Cu-doped Σ7 (321)[-111] symmetric tilt grain boundary of fcc Ir, GB solute coverage = 1.21 atoms nm⁻²
functional: r²SCAN
remark: this method missed its lab check
segregation energy at the most favorable segregation site, referenced to the lowest-energy bulk Ir site (negative means segregation is favorable): -0.16 eV